First-principles data

Pt on Ga's site in zinc-blende GaAs [F-43m] (charge 0, spin 3/2, about Td symmetry, nucleus: As with 4 Ga at 2.45 to 2.46 Å, 10.12 Å from the atom with the most spin, mean of 12 alike) was studied in r²SCAN on HSE06 geometries (remark: the ground state is unsure), where its ⁷⁵As nuclear quadrupole coupling constant equals 1.16 MHz and its local spin population from Voronoi analysis equals 0.009 electrons.